Computed values

formula  space group  theory  result
tetragonal NiHfBC  #129  DFT (r2SCAN)  electric field gradient (EFG) V$_{zz}$ at hafnium nuclei -3.16 ×10²¹ V/m²; asymmetry parameter η of the Hf EFG tensor 0.00; modulus of the hafnium nuclear quadrupole coupling e²Qq/h 258 MHz; highest-frequency Hf NQR line 55.2 MHz; electric field gradient (EFG) V$_{zz}$ at nickel nuclei 2.84 ×10²¹ V/m²; asymmetry parameter η of the Ni EFG tensor 0.00
Y2InSbO7  Imma  DFT (r2SCAN)  mean Y Bader volume 12.6 Å^3; mean In Bader volume 11.7 Å^3; mean Sb Bader volume 8.9 Å^3; mean O Bader volume 13.7 Å^3